Formula  Symmetry  System  Method  Remark  Result
bare amorphous Al2O3  -  reaction [C4H12NSi]* + MoCl5 → Cl* + [C4H12NSi]MoCl4* at a full inhibitor layer of (dimethylamino)trimethylsilane (bound by SiMe3(NMe2) → SiC4H12N* + CH3*; 0.9 per nm²), 1.11 nm² cell, gas at 10 Pa  transition-state theory on HSE06-D3(BJ)//r2SCAN+rVV10  not checked against measurements; from a constrained structure, not a true saddle; one patch of a glass that a learned potential made; the true top may be higher; with estimated vibrations  log10 of the forward rate constant from the adsorbed state (s⁻¹) at 400 °C -0.4
the aqueous conversion of [Cu(C2H7O7P2)(H2O)4]⁺ (octahedral, doublet, ligand bound by 1 alcohol OH and 1 phosphoryl O, protonated at coordinated alcohol O and phosphoryl O ×3) to [Cu(C2H7O7P2)(H2O)4]⁺ (square pyramidal, doublet, ligand bound by 1 phosphoryl O, protonated at alcohol O and phosphoryl O ×3)  -  ligand, in any protonation state: 1-hydroxyethane-1,1-diphosphonate  ωB97M-V/SMD//B3LYP-D4 with no outer waters  not checked against measurements  ΔG° at 25 °C 11.3 kJ mol⁻¹
reaction HF + Si(OH)3(OSiF2(OH)) → SiF2(OH)2 + SiF(OH)3 in aqueous solution  -  purely implicit solvation in pure water, undissociated molecules at 1 M  PBE0-D3(BJ)/SMD//B3LYP-D4  checked against only a few measurements; the continuum hydrates HF too weakly  ΔG of reaction (25 °C) -35.0 kJ mol⁻¹
hydrogen-terminated Si(111) surface  -  reaction H* + H* → H2(g) (recombinative desorption) at two neighbouring top atoms (Si-H and Si-H), 1.15 nm² supercell  r2SCAN+rVV10  -  d(H–H) at the TS (bond formed) 0.83 Å; R(Si-H) in the transition-state geometry, shorter of the two bonds broken 2.19 Å; transition-state interatomic distance of the Si–H bond broken in the reaction, larger of two values 2.19 Å; lower bound on the magnitude of the imaginary frequency at the transition state 484 cm-1
bare Co(0001)  -  surface Co atom (bonded to H and 9 Co; level with the adsorbate-free surface's top heavy atom; one of 2 alike) beside reacted SiH(NMe2)3 (split into C6H18N3Si (on Co) and H (on Co)), coverage 1.19 per nm²  r2SCAN ΔSCF on r2SCAN+rVV10 geometries  its lab check passed, but had no case like this; its calibration, in a metal, may not carry over; other products may be lower; about the mean of a spin-split line  Co 2p3/2 core-level binding energy relative to EF (calibrated against one experimental peak) 778.37 eV
amorphous indium gallium zinc oxide with an atomic ratio of In:Ga:Zn = 5:1:6  -  H atom (neighbours Ga at 1.64 Å (which has 3 O), Zn at 1.86 Å (3 O); nearest O at 2.75 and 2.87 Å) at an O vacancy holding one H (charge +1; as H on metal; the missing O was bonded to 1 In, 1 Ga and 1 Zn; nearest metals Ga at 1.8 Å, Zn at 2.0 Å, In at 2.5 Å, Zn at 3.3 Å and In at 3.8 Å)  r2SCAN meta-GGA  such values missed their lab check, which had only other elements; a learned potential made the glass  ²H quadrupole coupling constant C_Q 0.062 MHz; electric field gradient asymmetry parameter 0.40
Sr and Ge co-doped wurtzite GaN (16.7% and 16.7% of cation sites, respectively)  -  σ = 0, single SQS configuration, Ga32Sr8Ge8N48  r2SCAN+rVV10  -  mean in-plane Born effective charge of Ga (plane normal to c) 2.72 e; mean BEC of Ga along c 2.79 e; mean in-plane Born effective charge of Sr (plane normal to c) 2.32 e; mean BEC of Sr along c 2.37 e; mean in-plane Born effective charge of Ge (plane normal to c) 3.14 e; mean BEC of Ge along c 3.21 e
bixbyite In2O3  Ia-3  N on O's site next to Zr on In's site, charge 0, on the In site with 6 O at 2.13 to 2.23 Å  r2SCAN meta-GGA  such values missed their lab check  initial-state ΔEB(O 1s), defective minus perfect crystal, for a single atom 3.6 Å from the defect centre (lower signed value of 2 site types there) -0.23 eV; O 1s BE(defective) − BE(pristine), initial state only, single atom, higher-valued of 2 kinds of site at 3.6 Å from the defect centre -0.02 eV; initial-state O 1s BE shift vs. pristine bulk (one atom, 4.4 Å from defect center) -0.11 eV
bare Cu(111)  -  reaction HexSH → C6H13S* + H* (by S-H scission; HexSH = hexanethiol), 0.88 nm² cell, gas at 10 Pa  transition-state theory on r2SCAN+rVV10  this method missed its lab check on sticking probabilities; crowded by its periodic images  Arrhenius activation energy of the surface reaction starting from the adsorbed state at 250 °C 0.30 eV; log10 of the prefactor of the reaction from the adsorbed state in s⁻¹ at 250 °C 13.3; log10 of the forward rate constant from the adsorbed state (s⁻¹) at 250 °C 10.4
α-As2Te3  -  Sn replacing Te, Wyckoff letter i, multiplicity 4, bonded to 3 As, mean bond length 2.80 Å  HSE06 hybrid DFT  -  distance between Sn and its nearest neighbor As in the 0 charge state 2.68 Å; Sn displacement from the ideal lattice site, charge state 0 0.14 Å; distance between Sn and its nearest neighbor As in the -1 charge state 2.76 Å; Sn displacement from the ideal lattice site, charge state -1 0.28 Å; distance between Sn and its nearest neighbor As in the -2 charge state 2.77 Å; Sn displacement from the ideal lattice site, charge state -2 0.36 Å
amorphous indium gallium zinc oxide with an atomic ratio of In:Ga:Zn = 1:1:2  -  In atom (neighbours O at 2.10, 2.19, 2.21 and 2.24 Å; nearest metal Zn at 3.06 Å; 2.08 Å from the defect) with the most spin in its sphere at an O vacancy (charge +1; the missing O was bonded to 2 In and 1 Ga; nearest metals In at 2.1 Å, Ga at 2.5 Å, In at 2.6 Å, Zn at 3.1 Å and In at 4.0 Å)  HSE06 on r2SCAN geometries  a learned potential made the glass; this form is never the stable one in HSE06  s-projected atomic spin population (PAW sphere) 0.183 electrons; on-site p spin magnetisation within the PAW radius 0.077 electrons; d spin density integrated over the atom's PAW sphere 0.004 electrons
Ga DB backed by three N atoms near the interface of SiO2 with the polar faces of GaN  -  0.7 Å into the GaN from interface 1, the Ga face, (0001), of GaN against SiO2, total charge 0, reaction: Ga• + H2O → Ga-OH + H  LC-ωPBE  one path at one site in one model; the released atom ends up bonded, not free; an end point may not be fully relaxed; may include a change elsewhere in the stack; not checked against measurements  forward activation energy 1.83 eV
the reaction SiCl3CH3* → SiCl2CH3* + Cl* on Ni/Si-terminated NiSi(111)  -  -  harmonic transition-state theory on optB88-vdW//rev-vdW-DF2  the same calculation in rev-vdW-DF2 missed its lab check on barriers  log10 of the forward rate constant in s⁻¹ at 200 °C 5.5; log10 of the forward rate constant in s⁻¹ at 300 °C 6.7; log10 of the forward rate constant in s⁻¹ at 400 °C 7.5; lg(k_rev/s⁻¹) at 300 °C, site-normalised, unit coverages -5.0; log10 of the reactive sticking coefficient at 300 °C -4.9
amorphous indium gallium zinc oxide with an atomic ratio of In:Ga:Zn = 4:2:3  -  O atom (bonded to 2 In, 1 Ga and 1 Zn; 3.77 Å from the defect) at interstitial H (charge +1; as a hydroxyl; nearest metals Zn at 2.4 Å, Zn at 2.5 Å, Ga at 2.6 Å, In at 2.7 Å and In at 2.8 Å)  r2SCAN meta-GGA  such values missed their lab check; a learned potential made the glass  ¹⁷O quadrupole coupling constant (C_Q) -3.16 MHz; electric field gradient asymmetry parameter 0.36
SiH2Cl2 adsorbed on the clean W(110) surface  -  coverage 0.88 per nm², reacted: split into SiH2 (on W) and 2 × Cl (on W), 2 Si-Cl bonds opened  rev-vdW-DF2  the same calculation in r2SCAN+rVV10 missed its lab check; other products may be lower  adsorption energy of the reacted state relative to the gas-phase molecule (negative if exothermic) -4.23 eV
cubic ZrN  #225  Al replacing N  r2SCAN meta-GGA  not checked against measurements  heat of solution of aluminum (references: bulk Al, N2) 8.16 eV
elementary step CHOH* + * → CH* + OH* on Ni(111)  -  -  RPBE//rev-vdW-DF2  not checked against measurements  surface reaction energy ΔE, each adsorbate in its own cell -0.59 eV
Li2Ni12P7  P-6  r2SCAN structure  r2SCAN meta-GGA  -  average Fermi velocity 2.86 ×10⁵ m/s
β-Si3N4  #176  Sn replacing Si, BTE-RTA, T = 300 K, n_def = 1 × 10^20 cm^-3, charge q = -2, Sn relaxed into a vacancy–Sn_i-like complex, phonon–electron scattering omitted  HSE06 (partly with r2SCAN force constants) + T-matrix and Boltzmann transport  the same calculation in r2SCAN missed its lab check on dopants that give free carriers; the defect's scattering is probably a little low; this method makes the pure crystal's conductivity far too high  phonon frequency f_50 at 50% of the accumulated κph 3.5 THz; phonon mean free path ℓ at which the normalised accumulated κ is 50% 120 nm
amorphous SiO2 with an areal fluorine density of 4.1 atoms/nm²  -  etch step (*O)SiF3 + COF2(g) → *OCOF + SiF4(g) (COF2 breaking the last Si-O back bond; once the site has reacted with 1 HF), at the Si atom initially coordinated to three F at 1.56, 1.57 and 1.57 Å and one O at 1.61 Å, breaking the 1.61 Å bond, 1.45 nm² supercell  HSE06-D3(BJ)//r2SCAN+rVV10 with a ωB97M-V cluster correction  not checked against measurements; one patch of a glass that a learned potential made; one site of one small amorphous model; the surface is metastable, as it has a lower form  initial-state adsorption energy Ead (negative for binding) -0.21 eV; reaction energy from separated reactants to separated products -0.26 eV; energy change on forming the adsorbed products from the separated reactants -0.68 eV; energy required to desorb the volatile reaction product 0.42 eV
surface decomposition of CH2CHCHC* to CHCHCHC* + H* on the Si termination of NbSi2(10-12)  -  -  rev-vdW-DF2  not checked against measurements  surface reaction energy ΔE, each adsorbate in its own cell -0.45 eV
single gas-phase pair of neutral Ar and Br atoms  -  zero of energy at infinitely separated atoms, lowest electronic state obtained  scalar-relativistic Hartree-Fock  not checked against measurements  E_int at R = 1.8 Å 8.201 eV; E_int at R = 2 Å 4.386 eV; E_int at R = 2.2 Å 2.347 eV; E_int at R = 2.4 Å 1.255 eV; E_int at R = 2.6 Å 0.667 eV; E_int at R = 2.8 Å 0.351 eV
HfO2  -  recoiling Hf atom, monoclinic baddeleyite structure, axes a < b < c, β = 99°, bonded to 7 O, 192-atom cell at 0 K, kicked along [1 0.27 -0.19], 39° from pointing at a bonded neighbour, on a line that passes 0.9 Å from the O atom 4.3 Å ahead, one trajectory after a recoil of 11.9 eV  PBEsol on r2SCAN geometries  not checked against measurements  stored defect energy after relaxation 2.77 eV
free-standing Hf0.5Zr0.5O2 slab (parent phase: polar orthorhombic Pca21, orientation: (111), cation layers: 8)  -  polar c axis, layer-by-layer Hf/Zr ordering, coverage of 4 H2O on each face with 1 H⁺ relocated from the positive to the negative face, both per 45 Å²  one-shot HSE06 on r2SCAN+rVV10 orbitals and geometries  not checked against measurements; some molecules are loosely bound and turn easily; sensitive to the arrangement of H; the k-mesh can miss a band edge  E_vac − E_CBM(bulk) at the positive polar face 1.34 eV; electron affinity of the P− face measured from the bulk EC 0.08 eV
α-Ga2O3  -  Na replacing Ga  HSE06 hybrid DFT  a further charge may be stable  maximum stable charge state, q_max 4 e; lowest charge state that is stable -2 e
adsorbate-free Cu2O(111)  -  ordered monolayer of the carboxylic acid C13H10O2 (R-COOH → RCOO* + H*, R = biphenyl-4-yl, H* on a surface anion), coverage 4.84 molecules nm⁻², 3 per surface cell  rev-vdW-DF2  a non-stoichiometric surface may be more stable; not every molecule is bonded to the surface; protons moved, so the layer isn't quite the equation's product; includes a rearrangement of the surface  average number of bonds anchoring the adsorbate to the surface 0.67 per molecule; mean bond length between adsorbate O and surface Cu 1.89 Å
baddeleyite (ZrO2)  -  Cu replacing Zr, charge 0, spin 1/2, about C1 symmetry, nucleus: O with 2 Zr at 2.08 to 2.11 Å and 1 O at 2.38 Å, with the most spin  HSE06 hybrid DFT  -  smallest-magnitude principal value of the ¹⁷O hyperfine tensor 75.0 MHz; ¹⁷O HFC principal value Aii (second largest in magnitude) 77.3 MHz; largest-magnitude principal value of the ¹⁷O hyperfine tensor -285 MHz; core-polarisation term of the isotropic ¹⁷O HFCC 104 MHz
amorphous In-Ga-Zn oxide (In:Ga:Zn = 1:3:6)  -  Ga atom (with a share of the trapped electrons; neighbours O at 1.84, 1.90 and 1.90 Å; nearest metal Ga at 2.34 Å; 2.94 Å from the defect) at interstitial H (charge -1; as a hydroxyl; nearest metals Ga at 2.4 Å, Zn at 2.5 Å, Zn at 2.6 Å, Zn at 2.7 Å and Ga at 2.9 Å)  HSE06 ΔSCF on r2SCAN geometries  not checked against measurements; a learned potential made the glass; metals trap two of the electrons, and in HSE06 such forms are almost never as stable as charge +1; includes a lasting rearrangement of the glass; without the cell's charged background, about 0.2 eV higher per unit of positive charge  Ga 2p BE shift vs. mean Ga BE of the defect-free film -0.38 eV
a-InGaZnO4 at a low density of 5.24 g/cm³  -  O atom (bonded to 1 In, 1 Ga and 1 Zn at 1.83 to 2.04 Å), non-defective cell, melt-quench realization 8  r2SCAN meta-GGA  such values missed their lab check; a learned potential made the glass  ¹⁷O quadrupole coupling constant (C_Q) 6.07 MHz; electric field gradient asymmetry parameter 0.22
Hf(HN(CH3)2)(N(CH3)2)3(NH) adsorbed on Hf/N-terminated HfN(100)  -  -  optB88-vdW//rev-vdW-DF2  the same calculation in rev-vdW-DF2 missed its lab check; the program warned about an electronic state  ΔE_form (ref. Hf(s), CH4(g), NH3(g), H2(g)) 0.12 eV
single Li adatom on a free-standing pristine 1T-PtS2 monolayer  -  -  rev-vdW-DF2 on r2SCAN+rVV10 geometries  the same calculation in r2SCAN+rVV10 missed its lab check  maximum binding energy over all sites, relative to the free atom (positive = bound) 2.11 eV; saddle-point energy for permeation relative to the free atom 0.42 eV
surface decomposition of Al(CH3)3F* to Al(CH3)3* + F* on the Al termination of RuAl(100)  -  -  r2SCAN+rVV10//rev-vdW-DF2  this method puts whole depositions too far uphill  surface reaction energy ΔE, each adsorbate in its own cell 0.34 eV